Simulation summary

When NiAs-type MoN (P63/mmc) is calculated with DFT (PBE), the DOS within ~0.2 eV of EF is 0.481 states/eV per atom and the mean carrier speed at the Fermi energy is 6.843 10⁵ m/s.
When AgCuAl (#107) (under an applied pressure of 16 GPa) is calculated with DFT-LDA, the DOS within ~0.2 eV of EF is 0.207 states/eV per atom and the mean carrier speed at the Fermi energy is 11.04 10⁵ m/s.
We ran rev-vdW-DF2 on CdSiAs2 (P3m1) and found that its DOS within ~0.2 eV of EF is 0.355 states/eV per atom and its mean carrier speed at the Fermi energy is 4.149 10⁵ m/s.
When rock-salt InTe is calculated with DFT (PBE), the DOS within ~0.2 eV of EF is 0.506 states/eV per atom.
When Hf3Pt (P63/mmc) (at 5 GPa) is calculated with DFT (PBEsol), the DOS within ~0.2 eV of EF is 0.977 states/eV per atom.
When BaPtPb (#187) is calculated with LAK, the DOS within ~0.2 eV of EF is 0.583 states/eV per atom and the mean carrier speed at the Fermi energy is 5.915 10⁵ m/s.
We ran DFT (PBEsol) on Hf3WC4 (#221) and found that its DOS within ~0.2 eV of EF is 0.295 states/eV per atom.
When TiTaNbC3 (#107) ((001) in-plane biaxial strain of +1.6%) is calculated with DFT (PBEsol), the DOS within ~0.2 eV of EF is 0.326 states/eV per atom, the strain-induced change in total energy is 12.57 meV atom⁻¹ and the mean in-plane stress σ∥ (positive = tensile) is 11.32 GPa.
We ran DFT (PBEsol) on Fe5Co3Pd2 (#123) and found that its DOS within ~0.2 eV of EF is 0.820 states/eV per atom, its spin polarisation in the vicinity of the Fermi level is -64.72 % and its max. atomic spin moment ms is 2.977 μ_B.
When TaNbB2 (#38) (uniaxially strained by +2% along [100]) is calculated with DFT (PBE), the DOS within ~0.2 eV of EF is 0.224 states/eV per atom, the strain-induced change in total energy is 6.228 meV atom⁻¹ and the σ (uniaxial, tension positive) is 8.860 GPa.
When B2 CoAl (Pm-3m) is calculated with DFT-LDA, the DOS within ~0.2 eV of EF is 0.467 states/eV per atom and the mean carrier speed at the Fermi energy is 3.098 10⁵ m/s.
When TaWN2 (#25) ((100) in-plane biaxial strain of -1.5%) is calculated with DFT-LDA, the DOS within ~0.2 eV of EF is 0.395 states/eV per atom and the mean carrier speed at the Fermi energy is 5.301 10⁵ m/s.
We ran DFT (PBEsol) on body-centered cubic Mg and found that its DOS within ~0.2 eV of EF is 0.423 states/eV per atom, its c11 is 36.60 GPa, its c12 is 37.59 GPa and its c44 is 32.27 GPa.
We ran r2SCAN meta-GGA on WPI (P-6m2) and found that its DOS within ~0.2 eV of EF is 0.567 states/eV per atom.
When fcc Nb is calculated with r2SCAN meta-GGA, the DOS within ~0.2 eV of EF is 1.346 states/eV per atom and the mean carrier speed at the Fermi energy is 5.374 10⁵ m/s.
When MoNbN2 (#187) is calculated with AM05, the DOS within ~0.2 eV of EF is 0.428 states/eV per atom and the mean carrier speed at the Fermi energy is 4.119 10⁵ m/s.
When fcc Sn is calculated with DFT (PBEsol), the DOS within ~0.2 eV of EF is 0.528 states/eV per atom and the mean carrier speed at the Fermi energy is 14.97 10⁵ m/s.
We ran AM05 on NbWSi4 (#12) ((001) in-plane biaxial strain of -2%) and found that its DOS within ~0.2 eV of EF is 0.267 states/eV per atom.
When Ir2PtNiSi4 (#6) ((100) in-plane biaxial strain of -1.6%) is calculated with DFT (PBE), the DOS within ~0.2 eV of EF is 0.254 states/eV per atom and the mean in-plane stress σ∥ (positive = tensile) is -5.352 GPa.
When Pd2Si (P63/mmc) is calculated with DFT-LDA, the DOS within ~0.2 eV of EF is 0.444 states/eV per atom.
We ran PW91 on CoSi (#194) (NiAs-type input structure) and found that its DOS within ~0.2 eV of EF is 0.491 states/eV per atom and its mean carrier speed at the Fermi energy is 5.443 10⁵ m/s.
We ran DFT (PBE) on RuNiSi4 (#166) and found that its DOS within ~0.2 eV of EF is 0.351 states/eV per atom.
When Ni3Ag3Bi2 (#6) (same cell size and shape as Ni3Ag3Sn2) is calculated with r2SCAN meta-GGA, the DOS within ~0.2 eV of EF is 0.443 states/eV per atom.
When Ag2PbSnO4 (#164) (under an applied pressure of 4 GPa) is calculated with DFT-LDA, the DOS within ~0.2 eV of EF is 0.318 states/eV per atom.
We ran r2SCAN meta-GGA on EuSe (Fm-3m) (remark: doubtful) and found that its DOS within ~0.2 eV of EF is 0.559 states/eV per atom and its spin polarisation in the vicinity of the Fermi level is 83.53 %.
When Zr2N (#136) (under an applied pressure of 4 GPa) is calculated with LAK, the DOS within ~0.2 eV of EF is 0.424 states/eV per atom.
We ran DFT-LDA on ZrVS4 (#187) (ε_biax = +1% in the (0001) plane, all other strains zero) and found that its DOS within ~0.2 eV of EF is 0.481 states/eV per atom, its spin polarisation in the vicinity of the Fermi level is -45.40 % and its max. atomic spin moment ms is 0.513 μ_B.
When Ni3Sn3Si (#8) is calculated with r2SCAN meta-GGA, the DOS within ~0.2 eV of EF is 0.371 states/eV per atom.
When L12 Ni3Pt is calculated with AM05, the DOS within ~0.2 eV of EF is 1.736 states/eV per atom, the spin polarisation in the vicinity of the Fermi level is -56.53 % and the max. atomic spin moment ms is 0.603 μ_B.
We ran DFT (PBEsol) on CoFeNi6 (#225) and found that its DOS within ~0.2 eV of EF is 1.206 states/eV per atom, its spin polarisation in the vicinity of the Fermi level is -76.28 % and its max. atomic spin moment ms is 2.810 μ_B.
We ran PBEsol+U on GdPtHgZn (#216) and found that its DOS within ~0.2 eV of EF is 0.531 states/eV per atom, its mean carrier speed at the Fermi energy is 7.263 10⁵ m/s, its spin polarisation in the vicinity of the Fermi level is 2.73 % and its max. atomic spin moment ms is 7.064 μ_B.
We ran DFT-LDA on PtSTe (#186) and found that its DOS within ~0.2 eV of EF is 0.533 states/eV per atom.